Calculated properties

We ran hybrid DFT (HSE06) on NaLiMn3Te4 (space group Cm) and found that its net spin moment is 1.67 μB per atom.
When a silicon-on-silver substitution (Si_{Ag}) in tetragonal AgTi2 (space group I4/mmm, tetragonal) (sublattice concentration 1/9) is calculated with vdW-DF3-opt2 (remark: doubtful: it includes the strain energy of another functional's geometry), the substitution energy is -0.47 eV.
When a (11-20) thin film of AlAuTi (approx. thickness 9 Å, Ga instead of the outermost Al) is calculated with DFT (PBEsol), the E_vac − E_F is 4.68 eV.
We ran BLYP on hexagonal SnPt2Si2 (space group P6_3/mmc, hexagonal) and found that its N(E) within ~0.4 eV of E_F is 0.311 states/eV per atom.
When rhombohedral LaBr2 (space group R3m, rhombohedral) is calculated with rev-vdW-DF2, the a is 4.084 angstrom, the lattice constant c is 20.68 angstrom, the density is 4.981 g/cm3, the mean nearest-neighbour distance is 3.041 angstrom and the average layer-to-layer distance is 6.894 angstrom.
We ran DFT (r2SCAN) on the hexagonal BiCuYb(10-10) surface (space group P6_3mc, hexagonal) (15.9 Å thick film) and found that its mean nearest-neighbour distance is 2.785 angstrom, its extent of the slab's atomic coordinates along the surface normal is 14.89 angstrom and its minimum distance between any two atoms is 2.637 angstrom.
When the (10-10) surface of Hf2AlB6 (space group P6/mmm) (13.9 Å film) is calculated with DFT (PBEsol), the N(E) within ~0.2 eV of E_F is 0.291 states/eV per atom.
We ran hybrid DFT (HSE06) on the rhombohedral Sn2Pb3Se4Te(11-20) surface (space group R3m, rhombohedral) (8.6 Å thick film) and found that its surface energy is 0.18 J/m^2.
When a neutral chlorine self-interstitial (Cl_{i}) in trigonal RbGeVCl6 (space group P312, trigonal) (27-atom supercell) is calculated with DFT (r2SCAN), the M_tot per cell is 5 Bohr magnetons and the highest spin magnetic moment among all atomic sites is 1.689 Bohr magnetons.
We ran optB88-vdW on monoclinic SiS2 (space group P2_1/c, monoclinic) and found that its calculated widest DOS gap near the Fermi level E_F is 3.055 eV and its calculated HOMO-LUMO energy gap ΔE_HL is 3.055 eV.
We ran DFT (r2SCAN) on cubic Fe3Mn5Nb8 (space group Pm-3m, cubic) and found that its density is 8.588 g/cm3, its mean nearest-neighbour distance is 2.648 angstrom, its a is 6.120 angstrom, its avg. distance from Mn to its 8 NNs is 2.649 angstrom and its avg. distance from Fe to its 8 NNs is 2.651 angstrom.
We ran r2SCAN+rVV10 on an aluminum-on-iron substitution (Al_{Fe}) (next to 2 Co, 4 Fe, 2 Ni and 4 Pt) in orthorhombic Ni3Pt4Co3Fe6 (space group Cmmm, orthorhombic) (sublattice concentration 1/12) (remark: doubtful: it includes the strain energy of another functional's geometry) and found that its substitution energy is -1.19 eV.